First-principles data

Within rev-vdW-DF2, Ta(CH3NCH2)(N(CH3)2)4 adsorbed on Al-terminated Al3Ta(110) is found to have a shortest bond from adsorbate N to surface Al of 2.02 Å, a Ta-C bond length within the adsorbate of 2.13 Å, a longest Ta-N bond length within the adsorbate of 2.40 Å and a longest C-N bond length within the adsorbate of 1.48 Å. Within rev-vdW-DF2, SiN adsorbed on Al-terminated RuAl(100) is found to have a shortest bond from adsorbate N to surface Al of 1.89 Å, a shortest bond from adsorbate N to surface Ru of 2.42 Å, a shortest bond from adsorbate Si to surface Al of 2.42 Å, a shortest bond from adsorbate Si to surface Ru of 2.83 Å and a N-Si bond length within the adsorbate of 1.76 Å. SiH(NMe2)3 adsorbed on amorphous Al2O3 with 7.2 F per nm² (coverage 0.90 per nm², intact) was studied in r2SCAN+rVV10 (remark: one small patch, and a learned potential made the glass; the surface is metastable, as it has a lower form), where its shortest bond from adsorbate N to surface Al equals 2.02 Å, its largest change in Si-N bond length on adsorption equals 0.123 Å, its largest change in C-N bond length on adsorption equals 0.052 Å and its largest change in Si-H bond length on adsorption equals -0.022 Å. Within rev-vdW-DF2, SiH(NMe2)3 adsorbed on bare NiAl(110) (coverage 1.08 per nm², intact) (remark: at best metastable, as a reacted form is lower in r2SCAN+rVV10) is found to have a shortest bond from adsorbate N to surface Al of 2.32 Å. aniline adsorbed on bare AlN(10-10) (coverage 1.08 per nm², intact) was studied in r2SCAN+rVV10, where its shortest bond from adsorbate N to surface Al equals 2.03 Å, its shortest hydrogen bond (N-H···N, from the adsorbate's H to the acceptor) equals 1.97 Å, its largest change in C-N bond length on adsorption equals 0.045 Å, its largest change in N-H bond length on adsorption equals 0.042 Å and its largest change in C-C bond length on adsorption equals 0.014 Å. Within rev-vdW-DF2, Al(N(CH₃)₂)3Br on Al/Sc-terminated Al₃Sc(111) is found to have a shortest bond from adsorbate N to surface Al of 2.11 Å, a Al-Br bond length within the adsorbate of 2.32 Å, a Al-N bond length within the adsorbate of 1.93 Å and a C-N bond length within the adsorbate of 1.49 Å. NH3 adsorbed on bare Al(111) (coverage 0.91 per nm², intact) was studied in rev-vdW-DF2, where its shortest bond from adsorbate N to surface Al equals 2.11 Å. Within rev-vdW-DF2, CH₃NH₂ adspecies on the Al termination of CuAl₂(001) (theta phase) is found to have a shortest bond from adsorbate N to surface Al of 2.07 Å, a C-H bond length within the adsorbate of 1.10 Å, a C-N bond length within the adsorbate of 1.48 Å and a N-H bond length within the adsorbate of 1.03 Å. Within rev-vdW-DF2, NH adsorbed on Al/Ir-terminated IrAl(110) is found to have a shortest bond from adsorbate N to surface Al of 1.91 Å, a shortest bond from adsorbate N to surface Ir of 2.21 Å and a N-H bond length within the adsorbate of 1.02 Å.